| crystal | case | theory | remark | ΔBE(O 1s) relative to the O mean in the defect-free film [eV] |
|---|---|---|---|---|
| In-Ga-Zn oxide (amorphous, 2:1:3 metal atomic ratio) | O atom (neighbours Zn at 1.90 Å (which has 4 O), Zn at 1.95 Å (4 O), Zn at 1.96 Å (4 O), In at 2.16 Å (6 O); 2.7 Å from the defect) at an O vacancy holding one H (charge -1; as H on metal; the missing O was bonded to 2 In, 1 Ga and 1 Zn; nearest metals In at 1.8 Å, In at 2.2 Å, Ga at 2.4 Å, Zn at 2.8 Å and Zn at 3.4 Å) | LAK ΔSCF on r2SCAN geometries | not checked against measurements; a learned potential made the glass; it may ionize in a larger cell; metals trap two of the electrons, and in HSE06 such forms are almost never as stable as charge +1; includes a lasting rearrangement of the glass; without the cell's charged background, about 0.2 eV higher per unit of positive charge | 0.10 |